Calculated properties

According to r2SCAN, Zn at the Ta position in M-type lutetium orthotantalate (1 in 4) has a calculated width of the largest electronic gap close to E_F of 3.423 eV and a calculated highest occupied to lowest unoccupied eigenvalue gap of 0.047 eV. According to r2SCAN, dinickel orthosilicate spinel has a lattice parameter a of 8.042 Å, a theoretical density of 5.349 g cm⁻³, a ⟨d_NN⟩ of 1.772 Å and an average distance from Si to its 4 nearest neighbors of 1.657 Å. When Ni2SiO4 (Fd-3m) is measured, a = 8.043 Å (γ (spinel), 296 K, X-ray diffraction) and the density is 5.348 g/cm³ (γ (spinel), 296 K, X-ray diffraction). At the HSE06 level, P at the Se position (site 2 of 3) in Ba2GeSe4 [P21/m] (1 in 16) shows a calculated width of the largest electronic gap close to E_F of 1.552 eV, a calculated highest occupied to lowest unoccupied eigenvalue gap of 1.552 eV, a net spin magnetic moment per cell of 1 Bohr magnetons and a maximum local spin moment of 0.336 Bohr magnetons. At the HSE06 level, a (11-20) slab of rubidium hexafluororuthenate(V) (RbRuF6) (about 8 Å thick) shows an EA of 6.21 eV. At the HSE06 level, the (010) surface of VNiGe [Pnma] (3.6 Å film) shows a work function of 4.55 eV. At the HSE06 level, LaNiS3Sc (010) [P21/m] (7.5 Å film) shows an ionization potential of 4.40 eV. According to GAM, a (101) slab of Cl2Co2O4Sr3 (about 8 Å thick, with Fe for the outermost Co) has a density of states within about 0.2 eV of the Fermi energy of 0.358 states/eV per atom, a spin polarisation in the vicinity of the Fermi level of -81.91 % and a maximum local spin moment of 3.413 Bohr magnetons. According to LDA, a neutral Mo antisite on the Na site (site 2 of 2) in MoNaO2 [P-1] (32-atom cell, from the pure elements) (remark: doubtful: it includes the strain energy of another functional's geometry) has a formation energy of 6.72 eV. According to PBEsol, Ni at the Cr position in CrPdPt2 [P4/mmm] (1 in 8) (remark: doubtful) has a density of states within about 0.4 eV of the Fermi energy of 1.198 states/eV per atom, a spin polarisation in the vicinity of the Fermi level of 50.69 %, a net spin magnetic moment per cell of 16 Bohr magnetons and a maximum local spin moment of 2.650 Bohr magnetons. At the HSE06 level, H2SSeY2 (11-20) [P-3m1] (9.4 Å film) shows an EA of 2.59 eV. At the HSE06 level, the neutral S self-interstitial in kaliochalcite (Cu2H3KO10S2) (36-atom cell) (remark: doubtful) shows a calculated width of the largest electronic gap close to E_F of 2.196 eV. According to HSE06, ordered HgSn0.5Ge0.5As2 [I-4] (remark: doubtful: the k-points may have missed a band edge, or a crossing of bands) has a calculated highest occupied to lowest unoccupied eigenvalue gap of 0.032 eV. According to PET-OMat-S (machine-learned potential), P at the Te position (site 2 of 3) in monoclinic tantalum(IV) telluride [C2/m] (1 in 18) (remark: doubtful: it includes the strain energy of another functional's geometry) has a substitutional energy of 0.49 eV. According to PBEsol, a neutral Sc antisite on the Pd site (10-fold site) in Pd5SbSc [P4/mmm] (28-atom cell) has a density of states within about 0.4 eV of the Fermi energy of 0.301 states/eV per atom. According to r2SCAN, a neutral Mg-on-Cd antisite (site 2 of 5) in MgCd5HgTe7 [P1] (28-atom cell, from the pure elements) has a formation energy of -0.97 eV. According to r2SCAN, As2Bi6SbSn3 [C2/m] (remark: doubtful: the cell and its end members may not have kept one structure) has a mixing enthalpy with respect to R-3m SnBi2Sb and R-3m SnBi2As of 4.763 meV atom⁻¹. At the rVV10 level, BrCa4Cl3F2H2 [Fmm2] (remark: doubtful) shows a m_h* (harmonic average over directions) of 1.302 mₑ. At the PBEsol level, Au5SnY6 (010) [Cmmm] (15.2 Å film) shows a surface formation energy of 1.04 J m-2. According to PBEsol, Y4FeGe8 [Pmm2] has a density of states within about 0.4 eV of the Fermi energy of 0.561 states/eV per atom, a spin polarisation in the vicinity of the Fermi level of -9.04 % and a maximum local spin moment of 0.687 Bohr magnetons. At the PBEsol level, Au at the Cd position in perovskite cadmium metastannate (1 in 8) shows a substitutional energy of 3.71 eV. According to PBEsol, Ag3CuSb4 [Cm] has a heat of formation of 0.10 eV per atom. At the HSE06 level, B2Ni5Zr (010) [Immm] (15.2 Å film) shows a work function of 4.06 eV. At the r2SCAN level, a neutral Zr vacancy in dizirconium carbide (Zr2C) [P-3m1] (27-atom cell) shows a mean outward relaxation of the nearest neighbours around the defect of 0.148 Å and a largest host-atom relaxation distance of 0.149 Å. At the PET-OMat-S (machine-learned potential) level, Na at the Ga position in gallium monoarsenide (GaAs) (1 in 16) shows a substitutional energy of 1.84 eV. According to PET-OMAD-S (machine-learned potential), B at the Zn position in Cs3H5Zn [I4/mcm] (1 in 4) has a substitutional energy of -0.89 eV. At the HSE06 level, B3Cd5FO9 [Cm] shows a calculated width of the largest electronic gap close to E_F of 3.439 eV and a calculated highest occupied to lowest unoccupied eigenvalue gap of 3.439 eV. At the BEEF-vdW level, Zn at the Al position in L21 AlCu2Ti (1 in 8) shows a density of states within about 0.4 eV of the Fermi energy of 0.479 states/eV per atom. According to optB88-vdW, Pd substituting for Rh (next to 12 Rh) in YRh7 [Fm-3m] (1 in 28) has a density of states within about 0.4 eV of the Fermi energy of 1.072 states/eV per atom. At the r2SCAN level, the (010) surface of dicadmium stannate (Cd2SnO4) [Pbam] (9.9 Å film) shows a surface formation energy of 1.06 J m-2. At the PBEsol level, Cd5MgS2Te4 [Cm] shows a calculated width of the largest electronic gap close to E_F of 0.406 eV and a calculated highest occupied to lowest unoccupied eigenvalue gap of 0.406 eV. At the r2SCAN level, Ti at the Sc position (next to 4 Ni, 1 Pd and 3 Zn) in Ni2PdSc4Zn [R-3m] (1 in 16) shows a density of states within about 0.4 eV of the Fermi energy of 0.700 states/eV per atom. At the AM05 level, S substituting for As (site 1 of 4) in Ga2Al2B3As7 [I-4m2] (14.3% S) shows a calculated highest occupied to lowest unoccupied eigenvalue gap of 0.000 eV.